DFT results

VCo3Be2 (P-3m1) by DFT (r2SCAN) → enthalpy of formation -0.23 eV per atom
B4CN4 (P3m1) by r²SCAN+rVV10 → enthalpy of formation -1.18 eV per atom